DFT results

1. diffusion of the interstitial B along the Σ5 (310)[001] symmetric tilt grain boundary in fluorite CoSi2: PBEsol (remark: not checked against measurements; a path might leave an antisite behind; the defect's lowest form includes an antisite, and might come apart; some host atoms leave their sites in the lowest form) excess migration barrier over bulk for the easiest direction -0.75 eV, migration barrier in the easiest direction minus the bulk's, plus the segregation energy -1.63 eV
2. diffusion of the pair of substitutional P and a vacancy on Ni sites along the (110) twin boundary in MnP-type NiSi: PBEsol (remark: not checked against measurements; a path might leave an antisite behind; the defect's lowest form includes an antisite, and might come apart) excess migration barrier over bulk for the easiest direction -0.37 eV, migration barrier in the easiest direction minus the bulk's, plus the segregation energy -1.09 eV